Simulation summary

compound	space group	case	functional	remark	result
gas-phase ion-pair formation e⁻ + NHMe → CH3⁺ + NH⁻ + e⁻	-	parent molecule: methylaminyl radical	PBE0-D3(BJ)//ωB97X-D3(BJ)	not checked against measurements	minimum energy thermochemically required for the reaction at 0 K 13.12 eV
baddeleyite (ZrO2)	-	Re_Zr, M_tot = 1 μ_B at q = +2, M_tot = 2 μ_B at q = +1	HISS	such values missed their lab check	relaxation energy in charge state +2, from the equilibrium geometry of charge state +1 1.05 eV; mean number of phonons emitted (Huang–Rhys factor) on relaxing in charge state +2 from the charge +1 geometry 20; effective vibrational energy ħΩ of the charge +2 state along the +2/+1 configuration coordinate 45 meV; relaxation energy in charge state +1, from the equilibrium geometry of charge state +2 1.12 eV; mean number of phonons emitted (Huang–Rhys factor) on relaxing in charge state +1 from the charge +2 geometry 23; effective vibrational energy ħΩ of the charge +1 state along the +2/+1 configuration coordinate 43 meV
nickel replacing one aluminum atom 4.2 Å beneath the NiAl(110) surface terminated by aluminum and nickel	-	-	RPBE on rescaled rev-vdW-DF2 geometries	the same calculation in rev-vdW-DF2 missed its lab check on pure metals	formation energy of substitutional Ni with respect to elemental solid Al and ferromagnetic bulk Ni 1.05 eV
V_O with added F near the a-Al2O3/a-InGaZnO4 interface	-	d_int = 0.4 Å (in a-Al2O3, from interface #2)	HSE06	one site in one model; shallow levels aren't counted	stable charge state q for any EF in the a-InGaZnO4 gap 1 e
β-Si3N4	-	Cd_Si, M_tot = 1 μ_B at q = -1, M_tot = 0 μ_B at q = -2	HSE06	such energies were too low in their lab check	vertical luminescence energy for conduction-band electron capture, initial defect charge -1 3.46 eV; vertical absorption energy for exciting an electron from the defect at charge -2 to the conduction band 5.04 eV; vertical optical emission energy, defect to valence band, charge -2 before capture 0.72 eV; Franck-Condon photoionization energy for hole release from charge -1 2.31 eV
free-standing HfO2 slab (parent phase: tetragonal P42/nmc, orientation: (001), cation layers: 6)	-	indices for (a, b, c) = (3.6, 3.6, 5.2) Å, 2 HCl(ads) per 25 Å² on each side	HSE06 on r2SCAN+rVV10 geometries	not checked against measurements; sensitive to the arrangement of H; the k-mesh can miss a band edge	ionization energy averaged over both surfaces 8.69 eV; Eea averaged over the two sides 3.51 eV; computed E_gap (counting any surface states) 5.17 eV
isolated neutral B–Ta atom pair	-	energies in the center-of-mass system, collision at zero impact parameter, lowest state found	scalar-relativistic LDA	not checked against measurements	classical turning point at 1000 eV 0.4128 Å; classical turning point at 3000 eV 0.2696 Å
SiCl4 on the unhydrogenated diamond(100) (2×1) surface with symmetric C–C dimers	-	coverage 0.99 per nm², reacted: split into SiCl3 (on C) and Cl (on C), 1 Si-Cl bond opened	r2SCAN+rVV10	this method missed its lab check; other products may be lower	reactive adsorption energy from the gas (negative if exothermic) -2.04 eV
Si(100)-(2×1), with one Cl on each dimer atom versus methylated amorphous SiO2 (a model of SiOCH), with 2.8 Si-CH3 and 1.4 OH per nm²	-	initial uptake of tricarbonyl(2,3-dimethylbutadiene)ruthenium with no inhibitor, precursor partial pressure 10 Pa	transition-state theory on optB88-vdW//r2SCAN+rVV10 (no better than guessing on published processes)	r2SCAN+rVV10 missed its lab check on sticking probabilities; first steps on ideal surfaces, not a film's selectivity; one patch of a glass that a learned potential made; the slab may have a lower form; this approach missed its lab check on selectivity; uptake on Cl-terminated Si may be too low; uptake on SiOCH may be too low	log10 uptake selectivity (rate on Cl-terminated Si over rate on SiOCH) at 150 °C -6.6
Ta(NH2)2⁺ + NH2⁻ channel in the electron-impact ion-pair dissociation of gas-phase Ta(NH2)3	-	-	ωB97M-V//ωB97X-D3(BJ)	not checked against measurements; a ground state's spin is unsure	minimum energy thermochemically required for the reaction at 0 K 10.09 eV
gas-phase reaction BCl2(NiPr2) → BHCl2 + iPrN=CMe2	-	-	ωB97M-V//PBE0-D3(BJ)	not checked against measurements	ΔrH(298 K) 194.5 kJ/mol; ΔGr at 298 K and 1 bar 135 kJ/mol; ΔGr at 500 K and 1 bar 94 kJ/mol; ΔGr at 700 K and 1 bar 54 kJ/mol
amorphous In-Ga-Zn oxide (In:Ga:Zn = 1:1:2)	-	O atom (neighbours Zn at 1.83 Å (which has 3 O), Ga at 1.85 Å (4 O), Zn at 1.95 Å (5 O); 3.45 Å from the defect) at an O vacancy holding one H (charge -1; as H on metal; the missing O was bonded to 1 Ga and 2 Zn; nearest metals Ga at 1.8 Å, Zn at 2.0 Å, Zn at 2.6 Å, Zn at 3.2 Å and Zn at 3.7 Å)	LAK ΔSCF on r2SCAN geometries	not checked against measurements; a learned potential made the glass; it may ionize in a larger cell; metals trap two of the electrons, and in HSE06 such forms are almost never as stable as charge +1; includes a lasting rearrangement of the glass; without the cell's charged background, about 0.2 eV higher per unit of positive charge	O 1s chemical shift in binding energy, referenced to the average of all O sites in the defect-free film -0.06 eV
Nb5GaSn2	I4/mcm	r2SCAN lattice parameters and atomic positions	r2SCAN + SOC	-	Sharvin conductance per unit area through the (001) plane 0.384 ×10¹⁵ S/m²; Sharvin conductance per unit area through the (100) plane 0.259 ×10¹⁵ S/m²; Sharvin conductance per unit area through the (110) plane 0.263 ×10¹⁵ S/m²; Sharvin conductance per unit area through the (101) plane 0.377 ×10¹⁵ S/m²; Sharvin conductance per unit area through the (111) plane 0.365 ×10¹⁵ S/m²
Si-terminated CrB-type LuSi(110) with a flat, clean surface	-	cut with its top layer 0.60 Å above the next (Si) layer, primitive surface cell	r2SCAN	-	top interlayer relaxation Δd12 (negative = contraction) -16.1 %
Cl impurity at the Sigma 11 (113) symmetric tilt boundary about [1-10] in fcc Ir	-	solute concentration at the boundary of 1 atom/0.86 nm²	PBEsol	only its sign in r2SCAN was checked against measurements	change in Griffith work of interfacial separation per solute atom (Rice-Wang, negative if embrittling), solute at the energetically preferred site on either fracture surface -5.57 eV
bixbyite In2O3	Ia-3	S_O, M_tot = 1 μ_B at q = +1, M_tot = 0 μ_B at q = 0	HISS	one charge is never the lowest (negative U); such values missed their lab check	relaxation energy in charge state +1, from the equilibrium geometry of charge state 0 1.00 eV; mean number of phonons emitted (Huang–Rhys factor) on relaxing in charge state +1 from the charge 0 geometry 34; effective vibrational energy ħΩ of the charge +1 state along the +1/0 configuration coordinate 25 meV; relaxation energy in charge state 0, from the equilibrium geometry of charge state +1 1.57 eV; mean number of phonons emitted (Huang–Rhys factor) on relaxing in charge state 0 from the charge +1 geometry 47; effective vibrational energy ħΩ of the charge 0 state along the +1/0 configuration coordinate 31 meV
O vacancy with added N near the interface of amorphous HfO2 on monolayer WSe2	-	d_int = 2.0 Å (in a-HfO2, from interface #1)	HSE06+D3(BJ)	one site in one model; includes a wider rearrangement of the stack; not checked against measurements	energy released on binding a free N atom, with the defect in charge state +1 both before and after 5.44 eV
isolated neutral Ba–Pt atom pair	-	lowest potential curve found, separated-atom asymptote set to zero	scalar-relativistic MP2	not checked against measurements	interaction energy ΔE_int at 1.1 Å 213.2 eV
[Ni(C6H5O2)(H2O)4]+ in water	-	octahedral, triplet, ligand bound by 1 phenolic O and 1 phenolic OH, protonated at coordinated phenolic O; ligand, in any protonation state: catecholate	ωB97M-V/SMD//B3LYP-D4 with no outer waters	-	Wiberg bond order from Ni to the ligand's phenolic O 0.24; Wiberg bond order from Ni to the ligand's phenolic OH 0.14; lowest Ni–OH2 Wiberg bond index 0.15; max. WBI(Ni–OH2) 0.16
H interstitial in amorphous In-Ga-Zn-O (In:Ga:Zn = 3:1:1)	-	site-averaged	HSE06	a learned potential made the glass; not checked against measurements; the RPA puts such levels lower in energy	depth of the (+1/-1) level below the conduction band edge with only the hydride included in charge state -1 -1.15 eV
aqueous-phase H2O2 oxidation of the Si-Si bond in a SiH2(OH)-Si(SiH3)(GeH3)2 cluster representing SiGe	-	stepwise oxidative pathway, 1 M etchant, 3 added explicit waters	ωB97M-V/SMD//B3LYP-D4	this method missed its lab check	Gibbs free energy of the reactant complex relative to the separated reactants at 25 °C 25.4 kJ/mol; ΔG of the first intermediate (adduct) vs. separated reactants at 25 °C 76.4 kJ/mol; Gibbs free energy change from the separated reactants to the second intermediate, an adduct, at 25 °C 37.9 kJ/mol; Gibbs energy of the third transition state relative to the separated reactants (Si-O forms, Si-Si breaks, O-O breaks and H transfer, 25 °C) 89.5 kJ/mol; Gibbs free energy of the product complex relative to the separated reactants at 25 °C -480.1 kJ/mol
gaseous Ge(tBu)Cl3	-	name: (tert-butyl)trichlorogermane	ωB97X-D3(BJ)	-	distance from the germanium centre to a ligand carbon atom 1.948 Å; distance from the germanium centre to a ligand chlorine atom 2.134 Å; carbon–germanium–chlorine angle 112 deg; bond angle ∠(Cl–Ge–Cl) 107 deg
aqueous cleavage of the Si-O bond of Si(CH2SiH3)(OH)2-OSiH3 (a cluster model of a low-k film or a silane's monolayer) by HF	-	3 additional explicit water molecules, 1 M etchant, associative mechanism	r2SCAN-D4/SMD//B3LYP-D4	this method missed its lab check; the change with temperature is unreliable	log10 k (Eyring, per bond, k in s⁻¹, 80 °C, 1 M etchant) 3.5
YPd2In	Fm-3m	r2SCAN structure	r2SCAN	the lattice has imaginary phonons at 295 K in one or more functionals	mean Fermi velocity vF 7.48 ×10⁵ m/s